Compound & Space group & System & Theory & Result \\
\hline
TaW & Cmme & - & PBE & lattice parameter along the a axis 3.236 Å; b lattice parameter 4.629 Å; lattice parameter c 9.126 Å; D_calc 17.73 g cm⁻³; average distance from each atom to its closest neighbor 2.754 Å \\
ZrMo3Te8 & Pm & +2.4% uniaxial strain parallel to [001] & rVV10 & lattice parameter along the a axis 6.616 Å; b lattice parameter 3.564 Å; lattice parameter c 14.07 Å; D_calc 7.025 g cm⁻³; average distance from each atom to its closest neighbor 2.808 Å; shortest Mo–X distance (X in the first shell) 2.742 Å \\
Mn2Fe2PtNi3 & Amm2 & +0.5% uniaxial strain along [100] & PBEsol & lattice parameter along the a axis 2.643 Å; b lattice parameter 13.92 Å; lattice parameter c 5.166 Å; D_calc 10.36 g cm⁻³; average distance from each atom to its closest neighbor 2.496 Å; shortest Mn–X distance (X in the first shell) 2.487 Å \\
Hf3ZrSe4Te4 & - & 2D form & PBE & lattice parameter along the a axis 7.728 Å; average distance from each atom to its closest neighbor 2.753 Å; thickness excluding van der Waals radii 3.364 Å; shortest Se–X distance (X in the first shell) 2.670 Å; distance from Se to its farthest first-shell neighbor 2.701 Å \\